Simulation summary

Q: What does B2GP-PLYP-D3(BJ)//ωB97X-D3(BJ) give for gaseous SiF4(PMe3) (name: tetrafluoro(trimethylphosphine)silicon) (remark: not checked against measurements; the ion is at best metastable; a dipole-bound anion wouldn't show in this basis)?
A: The adiabatic electron affinity (optimised anion fragmented but still loosely held together) is -0.33 eV.

Task: estimate the r2SCAN+rVV10 result for the reaction O-SiH(NMe2)2* + NH2 → O-Si(NMe2)2* + NH3 (hydrogen abstraction by a radical; following O-H* + SiH(NMe2)3 → O-SiH(NMe2)2* + HNMe2; the grafted Si is bonded to one O of the surface) on α-cristobalite SiO2(101) surface with 4.9 single silanol groups/nm² (computational cell spanning 1.63 nm^2) (remark: charges from the smooth valence density).
Answer: Bader charge on the reacting Si atom in the transition state 2.94 e, Bader charge on the reacting H atom in the transition state -0.45 e and Bader charge on the reacting N atom in the transition state -1.03 e

Q: What does DD-RSH-CAM give for a substitutional Te impurity (Te_Si) in Si-I (remark: a less sure level)?
A: The charge-state transition level (2+/+) referenced to the VBM is 0.62 eV and the charge-state transition level (2+/+) under the CBM is 0.47 eV.
In the lab, Si (Fd-3m) shows a defect level above the valence band of 0.73 eV (for Te, double donor, Te+/Te2+ (A-center), optical threshold, approximate, photo-ESR) and a defect level below the conduction band of 411 meV, or 0.411 eV (for Te, double donor, second donor level (+/++), optical ionization).

Task: estimate the rev-vdW-DF2 result for the reaction cyclo[C(CH2CH3)CH2CH2CH2CH]* → cyclo[C(CH2CH3)CH2CH2CHCH]* + H* on Co(0001) (remark: this method missed its lab check).
Answer: activation energy (Ea) relative to the adsorbed reactant state 0.36 eV and TS energy vs. gas-phase reactant -0.76 eV

Q: What does RPBE on r2SCAN+rVV10 geometries give for a polar Pca2_1 Hf0.5Zr0.5O2(001) slab between the Ti faces of two TiN(111) electrodes shorted together (film: 8 cation layers of ordered alloy, electrodes: rock-salt TiN strained to film, model: abrupt and single-domain, P reference: cubic fluorite, top interface: 1/2 O added per outermost cation, P direction: toward top) (remark: not checked against measurements; the reference film became distorted at an interface; includes any change in the interface's reconstruction)?
A: The energy relative to the stoichiometric interface (O2 reference at 0 K, uncorrected) is -4.65 eV per O added.

Q: What does DD-RSH-CAM give for Ni on Mo's site in 2H-MoS2 [P63/mmc] (remark: a charge may not be stable; less sure for a partly filled d or f shell; a lower state may be missing; this method missed its lab check)?
A: The charge-state transition level (0/−) referenced to the VBM is 0.37 eV, the charge-state transition level (0/−) under the CBM is 1.10 eV, the charge-state transition level (−/2−) referenced to the VBM is 1.09 eV, the charge-state transition level (−/2−) under the CBM is 0.37 eV, the charge-state transition level (2−/4−) referenced to the VBM is 1.22 eV and the charge-state transition level (2−/4−) under the CBM is 0.24 eV.

Task: estimate the transition-state theory on r2SCAN+rVV10 result for the reaction [C6H5S]* + Mo(CO)6 → [C6H5S]Mo(CO)5* + CO at a full inhibitor layer of benzenethiol (bound by PhSH + NH2* → C6H5S* + NH3; 3.4 per nm²), less one molecule per cell, on amorphous Si3N4 with 4.3 NH2 and 4.3 NH per nm² (1.16 nm² cell, gas at 10 Pa) (remark: not checked against measurements; from a constrained structure, not a true saddle; its edge-sharing tetrahedra may be unusually reactive; one patch of a glass that a learned potential made; the slab has a lower form; with estimated vibrations).
Answer: log10(ν / s⁻¹) of the reaction out of the adsorbed state at 250 °C 11.8 and log10(k/s⁻¹) from the adsorbed state at 250 °C -9.4

Q: What does r²SCAN give for an O atom (neighbours Ga at 1.79 Å (which has 3 O), Ga at 1.88 Å (5 O), In at 2.26 Å (6 O); 3.21 Å from the defect) at an O vacancy (charge +1; the missing O was bonded to 2 Ga and 2 Zn; nearest metals Ga at 1.8 Å, Zn at 2.0 Å, Zn at 2.3 Å, Ga at 2.4 Å and Ga at 3.6 Å) in amorphous InGaZnO4 cooled from the melt at 3 K/ps (remark: a learned potential made the glass; this form is never the stable one in HSE06)?
A: The s-projected atomic spin population (PAW sphere) is 0.006 electrons and the α minus β p-electron population in the atom's PAW sphere is 0.048 electrons.

Task: estimate the RPBE//rev-vdW-DF2 result for the reaction cyclo[CH2CH2CH2CHCHCH]* → chd* + H* on Si-terminated Mo5Si3(110) (chd: 1,3-cyclohexadiene) (remark: not checked against measurements).
Answer: ΔEr (each adsorbed species calculated separately) -0.20 eV

Q: What does optB88-vdW//rev-vdW-DF2 give for Br-precovered (8.8 atoms/nm²), Si-terminated C54-TiSi2(111) with adsorbed SiHCl2 (periodic surface cell of 1.36 square nanometres) (remark: the same calculation in rev-vdW-DF2 missed its lab check on clean surfaces; the surface itself rearranges; the layer rearranges into a higher form than its reference, and a lower one may exist; an adsorbed state may be short-lived; the layer has a lower arrangement that the search missed; the search may have missed a lower arrangement of the layer; may include a further rebuilding of the surface; the layer is metastable)?
A: The E_form (ref. HCl(g), SiH4(g), H2(g)) is -1.38 eV and the adsorption energy difference from the bare surface (positive if weaker) is 0.96 eV.

Q: What does r2SCAN + Landauer transport give for substitutional Ru on Al sites at the Σ27 (1 -4 1)/(-11 -4 5) asymmetric grain boundary (35.4°) of CsCl-type RuAl (antisite coverage 7.06 atoms/nm², most stable arrangement identified) (remark: this method missed its lab check on pure metals' clean boundaries; includes any change in the boundary's own structure; without spin, though a magnetic state lies lower)?
A: The added area-specific resistance vs. the undoped boundary is 0.3 fΩ m².

Q: What does r²SCAN give for Ga on Mg's site in MgO [Fm-3m] (in its lowest form at each charge) (remark: not checked against measurements)?
A: The charge-state transition level (+/−) referenced to the VBM is 4.91 eV, the linear pressure coefficient of ε(+1/-1) − E_VBM is 46 meV/GPa and the ∂(E_CBM − ε(+1/-1))/∂P is 15 meV/GPa.